First-principles data

BiSbSe3, 2D sheet
functional: GGA-PBEsol
ionization potential: 5.63 eV

Co2Fe (P-3m1)
functional: r²SCAN
remark: doubtful: it includes the strain energy of another functional's geometry
formation energy per atom: 0.01 eV atom⁻¹

Cl6CsKSn (F-43m), uniaxial [001] strain of -1.6%
functional: rev-vdW-DF2
mean atomic volume: 29.5 A^3/atom

GaInN2 (Cm), uniaxial [001] strain of -3%
functional: GGA-PBEsol
mean atomic volume: 13.2 A^3/atom

AlInMn2Sn2 (P4mm), spin-unpolarized
functional: GGA-PBEsol
calculated electronic band gap: 0.00 eV

As5Ga4In3N2 (R3m)
functional: PET-OMAD-S (machine-learned potential)
mean atomic volume: 21.3 A^3/atom

CdMgO6Zn4 (P3m1), uniaxial [1-100] strain of +0.5%
functional: GGA-PBEsol
mean atomic volume: 12.5 A^3/atom

Bi8SSe3 (P3m1)
functional: GGA-PBE
formation energy per atom: -0.15 eV atom⁻¹